Relaxed structures from a DFT study of one Se atom on free-standing monolayer h-BN with a Stone-Wales defect; the relaxed defect's two sides differ

They can include metastable forms, forms that only their symmetry keeps from distorting, and reference structures, such as a clean host or a free molecule. Many lattices were held, and may come from another functional. Learned potentials proposed many of the starting structures, and made any amorphous part.

A sheet (36 B, 36 N and 1 Se atoms), relaxed in r2SCAN+rVV10:
73
Lattice="14.9898 0 0 -7.4949 12.9816 0 0 0 14" pbc="T T F"
N 0.652 4.057 5.323
N 3.169 4.022 5.371
B 1.912 4.754 5.35
N 1.94 1.918 5.492
B 3.187 2.59 5.503
B 0.713 2.651 5.47
B 4.415 4.715 5.528
N 1.886 6.185 5.467
B -0.608 4.709 5.568
N -0.63 6.155 5.634
N 4.395 6.152 5.586
B 0.62 6.884 5.61
B 3.138 6.881 5.599
N 5.651 3.965 5.673
N -0.402 1.834 5.818
N 4.375 1.821 5.762
B 5.642 2.523 5.796
N -1.801 3.904 5.79
B 6.905 4.668 5.791
N 6.893 6.11 5.812
B 5.641 6.842 5.768
B -1.877 6.865 5.814
N 0.602 8.319 5.781
N 3.114 8.306 5.798
N 8.157 3.94 5.913
B 9.417 4.645 5.95
B 11.926 4.638 5.891
N -3.097 6.098 5.881
N -1.904 8.315 5.921
N 5.615 8.268 5.949
B -0.655 9.036 5.914
B 1.857 9.026 5.881
B 4.27 0.391 6.004
B 1.737 0.621 6.048
N 6.883 1.8 5.973
B 13.241 2.434 5.98
B 8.156 2.5 6.007
N 10.679 3.915 5.994
N 9.398 6.092 5.951
B 8.141 6.814 5.959
B 10.639 6.823 5.966
B 4.36 8.989 6.008
N -0.675 10.477 6.035
B 6.833 0.363 6.068
N 9.415 1.78 6.145
B 10.699 2.472 6.129
N 8.118 8.246 6.137
N -4.379 8.273 6.062
B -3.158 9.039 6.061
N 1.846 10.456 6.077
B -1.94 11.202 6.098
B 0.589 11.182 6.09
N -1.951 12.647 6.085
N 0.601 12.622 6.145
B 9.375 0.339 6.212
B 6.852 8.944 6.212
B 9.36 8.973 6.232
N -3.205 10.497 6.156
N -4.553 12.698 6.175
N 0.248 0.607 6.318
N 11.978 1.739 6.252
N 4.338 10.4 6.291
B -4.48 11.224 6.326
B 3.1 11.151 6.253
N 3.131 12.593 6.35
B 11.907 0.297 6.503
N -5.66 10.398 6.54
N 6.815 10.316 6.637
B 5.558 11.056 6.649
N 5.564 12.486 6.899
B 8.077 10.844 7.099
B 6.944 12.826 7.183
Se 8.023 12.048 8.677

A sheet (36 B, 36 N and 1 Se atoms), relaxed in r2SCAN+rVV10:
73
Lattice="14.9898 0 0 -7.4949 12.9816 0 0 0 14" pbc="T T F"
N 0.311 0.297 5.588
B 1.771 0.511 6.009
N -4.502 12.642 6.033
B 4.299 0.364 6.073
B 6.843 0.351 6.122
N 4.383 1.811 6.12
N 6.881 1.794 6.113
N 9.394 1.781 6.147
B 13.167 2.449 6.109
B 5.639 2.521 6.136
B 8.141 2.505 6.131
B 10.656 2.486 6.133
N -1.824 3.906 6.126
N 10.651 3.932 6.116
B 11.899 4.648 6.136
B -1.92 11.183 6.147
N -1.928 12.625 6.101
B 9.369 0.337 6.207
N 11.92 1.752 6.163
N 1.939 1.904 6.234
B 3.182 2.578 6.236
N 8.143 3.949 6.151
N 5.642 3.966 6.191
B -0.608 4.688 6.231
B 6.893 4.678 6.199
B 9.394 4.663 6.161
N -3.108 6.099 6.177
N -0.625 6.128 6.223
N 9.385 6.106 6.232
B -1.877 6.85 6.2
B 10.628 6.831 6.23
N -1.894 8.296 6.211
B -3.148 9.025 6.245
B -0.645 9.019 6.212
N -3.181 10.476 6.212
N -0.659 10.461 6.178
B 0.602 11.172 6.212
N 0.606 12.613 6.173
N -0.475 1.734 6.254
B 0.709 2.587 6.314
N 0.65 4.002 6.343
N 3.158 4.008 6.303
B 1.905 4.72 6.322
B 4.406 4.71 6.256
N 4.389 6.144 6.281
N 6.886 6.119 6.273
N 1.882 6.15 6.295
B 8.135 6.833 6.321
B 0.624 6.859 6.261
B 3.135 6.863 6.301
B 5.639 6.851 6.313
N -4.38 8.279 6.29
N 0.61 8.298 6.251
N 3.118 8.297 6.331
B 1.863 9.014 6.297
N 1.855 10.452 6.297
B -4.449 11.203 6.304
N 3.121 12.6 6.328
B 11.89 0.309 6.388
N 5.624 8.285 6.406
B 4.37 9.006 6.423
B 3.113 11.161 6.387
N 8.124 8.269 6.47
B 6.869 8.99 6.545
B 9.366 8.997 6.46
N 4.359 10.438 6.516
N -5.638 10.441 6.656
B 5.601 11.148 6.709
N 5.596 12.582 6.689
B 14.433 0.21 6.786
N 6.856 10.406 6.814
B 8.119 11.008 7.166
Se -6.916 12.576 8.412

A sheet (36 B, 36 N and 1 Se atoms), relaxed in r2SCAN+rVV10:
73
Lattice="14.9898 0 0 -7.4949 12.9816 0 0 0 14" pbc="T T F"
N -0.493 1.637 5.919
B 9.394 4.65 6.05
N -3.102 6.095 6.045
N 6.887 1.773 6.132
N 9.384 1.77 6.125
B 8.141 2.493 6.093
N 5.638 3.937 6.149
N 8.137 3.935 6.059
N 10.639 3.931 6.077
B 11.899 4.643 6.086
B 6.89 4.655 6.088
N -0.605 6.1 6.116
N 6.887 6.101 6.094
N 9.387 6.098 6.052
B -1.854 6.815 6.081
B 0.641 6.818 6.143
B 5.636 6.818 6.144
B 8.139 6.815 6.112
B 10.642 6.809 6.071
N -1.859 8.265 6.11
N 0.641 8.264 6.128
B -0.608 8.982 6.13
N 0.636 12.588 6.137
B 6.891 0.332 6.156
B 9.377 0.331 6.175
B 5.643 2.497 6.201
B 10.646 2.486 6.164
N -1.85 3.94 6.174
B -0.606 4.654 6.21
B 4.388 4.659 6.192
N 1.889 6.097 6.187
N 4.388 6.101 6.152
B 3.135 6.819 6.171
N -4.351 8.257 6.156
N 3.14 8.267 6.184
N 5.635 8.263 6.219
N 8.136 8.261 6.235
B -3.103 8.98 6.189
B 1.888 8.984 6.168
N -0.612 10.426 6.152
N 1.887 10.425 6.187
B -1.854 11.147 6.23
B 0.64 11.148 6.155
N -1.851 12.59 6.232
N 11.871 1.764 6.326
N 3.143 3.942 6.302
B 1.875 4.65 6.289
B 4.386 8.991 6.259
B 6.878 8.966 6.331
B 9.397 8.956 6.3
N -3.109 10.427 6.311
B 3.132 11.149 6.288
N 3.117 12.585 6.291
B 4.421 0.338 6.395
B 11.841 0.336 6.445
N 4.397 1.777 6.358
B 13.16 2.489 6.425
N 0.637 3.934 6.359
N 4.389 10.433 6.374
B 3.154 2.517 6.461
B -4.334 11.136 6.549
B 0.593 2.477 6.587
N -5.585 10.386 6.59
N 6.875 10.397 6.617
B 5.616 11.169 6.599
N -4.305 12.589 6.661
N 5.571 12.6 6.733
N 1.929 1.806 6.768
B 8.143 10.94 6.926
B 2.089 0.434 7.016
B 14.193 0.53 6.967
N -0.799 1.973 7.465
Se -6.853 12.558 8.081

A sheet (36 B, 36 N and 1 Se atoms), relaxed in r2SCAN+rVV10:
73
Lattice="14.9898 0 0 -7.4949 12.9816 0 0 0 14" pbc="T T F"
Se -6.775 12.597 5.94
N -1.079 1.911 6.187
B 14.089 0.56 6.793
B 8.151 10.958 7.082
B 2.086 0.431 7.161
N 5.544 12.589 7.214
B 13.106 2.482 7.36
N -5.581 10.396 7.444
N 6.879 10.401 7.354
B 5.611 11.171 7.39
N 1.958 1.799 7.499
B -4.329 11.137 7.542
N -4.302 12.595 7.5
B 11.831 0.327 7.584
B 0.694 2.505 7.61
N -1.86 3.945 7.628
N -0.534 1.731 7.711
N 11.848 1.754 7.691
N 0.66 3.931 7.74
B -0.619 4.642 7.735
B 6.884 8.973 7.66
B 9.4 8.96 7.699
N 4.393 10.432 7.677
B 4.427 0.334 7.796
B 3.188 2.517 7.771
B 11.896 4.646 7.795
B 1.9 4.66 7.838
N -4.348 8.258 7.832
N 5.644 8.267 7.807
N 8.141 8.264 7.754
B -3.098 8.976 7.831
B 4.393 8.994 7.793
N -3.104 10.426 7.768
B 3.136 11.144 7.808
N 3.118 12.577 7.824
N 4.415 1.774 7.866
B 10.641 2.48 7.875
N 3.159 3.943 7.892
N 10.639 3.932 7.883
N -3.1 6.096 7.874
N -0.602 6.089 7.852
N 1.9 6.099 7.896
N 9.392 6.1 7.927
B -1.851 6.81 7.871
B 0.643 6.811 7.895
B 3.148 6.824 7.921
B 5.648 6.825 7.921
B 8.146 6.819 7.894
B 10.645 6.81 7.888
N -1.854 8.259 7.893
N 0.644 8.256 7.933
N 3.149 8.267 7.893
B -0.604 8.976 7.928
B 1.893 8.979 7.917
N 1.891 10.418 7.925
B -1.849 11.142 7.894
N -1.848 12.585 7.944
B 6.897 0.327 8.03
B 9.383 0.325 7.973
N 9.385 1.765 8.006
B 5.66 2.497 7.999
B 8.149 2.491 8.049
N 5.651 3.939 8.023
N 8.145 3.936 8.034
B 4.406 4.665 7.971
B 6.903 4.66 8.02
B 9.401 4.651 7.959
N 4.4 6.106 7.96
N 6.897 6.105 7.962
N -0.608 10.42 7.96
B 0.645 11.141 7.981
N 0.64 12.581 8.035
N 6.896 1.769 8.06
